First-principles data

β-MnNi, zinc atom occupying a manganese lattice site, Zn doping level: 25%
functional: GGA-PBEsol
lattice parameter a: 2.858 angstrom
average distance from the dopant site to its 8 nearest neighbors: 2.475 angstrom
volumetric strain based on volume per atom: -1.145 %

YNb2Al4 (I4/mmm), neutral Y-on-Al antisite, 28-atom cell
functional: OFR2
remark: doubtful: the average over energy may be far from the value at the Fermi level itself, and can even change the other way
average DOS within approximately ±0.4 eV of the Fermi level: 0.591 states/eV per atom

Cu8Au2Si (C2/m, No. 12)
functional: HSE
remark: doubtful: it includes the strain energy of another functional's geometry
formation energy: -0.04 eV per atom

MnPbTeO6 (P312), (11-20) surface, 7.7 Å film
functional: HSE
remark: not the ground state
magnetic moment: 0.33 μ_B/atom